DFT results

pair of neutral Ca and Ni atoms in vacuum, lowest-energy electronic solution found / scalar-relativistic r²SCAN / energy spacing of the two most stable electronic configurations identified at an interatomic distance of 0.2 Å 0.47 eV / energy spacing of the two most stable electronic configurations identified at an interatomic distance of 0.35 Å 0.91 eV / energy spacing of the two most stable electronic configurations identified at an interatomic distance of 0.4 Å 0.17 eV / energy spacing of the two most stable electronic configurations identified at an interatomic distance of 0.5 Å 0.77 eV / energy spacing of the two most stable electronic configurations identified at an interatomic distance of 0.6 Å 0.21 eV
a Si dangling bond (backed by three Si) near the interface of SiO2 on Si0.75Ge0.25(001) strained to Si, 0.8 Å into the Si0.75Ge0.25 from interface 2, total charge 0, reaction: Si• + H2O → Si-OH + H / HISS + transition-state theory with a kT/h prefactor (remark: one path at one site in one model; the bonds that change differ from those named; the released atom ends up bonded, not free; the reactants have a lower arrangement; not checked against measurements) / log10(kf/s⁻¹) with zero-point energy correction at 125 °C 2.2 / log10(kf/s⁻¹) with zero-point energy correction at 400 °C 6.8
dehydrated amorphous SiO2 with strained, exposed Si sites and 1.4 free OH/nm², Si atom (in C6H15O3Si; bonded to 3 O, and to O of the surface) of reacted Si(OEt)4 (split into C6H15O3Si (on O) and C2H5O (on Si)), areal coverage of 0.69 per square nanometer / PBEsol ΔSCF on r²SCAN+rVV10 geometries (remark: not checked against measurements; one small patch, and a learned potential made the glass; the surface is metastable, as it has a lower form; other products may be lower) / core-level Si 2p3/2 binding-energy shift (relative to Si bonded to 4 O in gaseous Si(OEt)4) 0.68 eV
TiN(111) + 1 ML O (next-layer N sites) + 1/3 ML H (on O), inhibitor layer of butylphosphonic acid (bound by BuPO3H2 → BuPO3H2*), slab cell with a surface area of 1.62 nm² / RPBE//r²SCAN+rVV10 (remark: r2SCAN+rVV10 missed its lab check on layers' densities and losses) / differential adsorption reaction energy per molecule, 0 → 0.6 molecules/nm² (negative = exothermic) -0.20 eV / differential adsorption reaction energy per molecule, 0.6 → 1.2 molecules/nm² (negative = exothermic) -0.61 eV / differential adsorption reaction energy per molecule, 1.2 → 1.8 molecules/nm² (negative = exothermic) 0.30 eV / differential adsorption reaction energy per molecule, 1.8 → 2.5 molecules/nm² (negative = exothermic) -1.50 eV / differential adsorption reaction energy per molecule, 2.5 → 3.1 molecules/nm² (negative = exothermic) -0.25 eV / differential adsorption reaction energy per molecule, 3.1 → 3.7 molecules/nm² (negative = exothermic) -0.60 eV
an interstitial H2 molecule in amorphous In-Ga-Zn oxide (In:Ga:Zn = 1:3:2), mean over sites beside voids, Fermi level at the conduction band minimum, against H2 gas / HSE06 (relaxed in HSE06) (remark: a learned potential made the glass; not checked against measurements) / energy to form the defect with net charge 0 and H2 intact 0.23 eV
Ca2Pd2Ge in Fdd2, r2SCAN structure, axes c < a < b / PBEsol / (ρ₀λ)_a, constant mean free path 41.6 ×10⁻¹⁶ Ω m² / resistivity–mean free path product for transport along b, constant-λ approximation 30.3 ×10⁻¹⁶ Ω m² / ρ₀λ product along c (constant mean free path approximation) 96.7 ×10⁻¹⁶ Ω m² / constant-mean-free-path ρλ (harmonic mean over the three principal axes) 44.5 ×10⁻¹⁶ Ω m²
amorphous In-Ga-Zn oxide (In:Ga:Zn = 2:1:2), In atom (bonded to 5 O; 3.47 Å from the defect) at an O vacancy (charge +2; the missing O was bonded to 2 In, 1 Ga and 1 Zn; nearest metals Zn at 2.0 Å, Ga at 2.4 Å, In at 2.4 Å, In at 2.4 Å and Zn at 3.2 Å) / LAK on r²SCAN geometries (remark: such values missed their lab check, which had only other elements; a learned potential made the glass; includes a lasting rearrangement of the glass) / C_Q(¹¹⁵In) 389 MHz
wurtzite-type Ga0.67Sc0.33N(0001) capacitor with Nb-terminated NbN(111) electrodes at zero bias, NbN in the rock-salt structure constrained to the film's in-plane cell, ordered alloy 8 cationic layers thick with minority cations along zigzag chains, one domain, sharp interfaces, polarization directed away from the electrode next to the first layer / r²SCAN+rVV10 (remark: not checked against measurements; the electrode is strained by up to 6.2%) / DOS at the Fermi level in cation layer 1 0.045 per eV per cation / DOS at the Fermi level in cation layer 2 0.0037 per eV per cation / DOS at the Fermi level in cation layer 3 0.00061 per eV per cation / DOS at the Fermi level in cation layer 4 0.00010 per eV per cation / DOS at the Fermi level in cation layer 5 0.00026 per eV per cation / DOS at the Fermi level in cation layer 6 0.0024 per eV per cation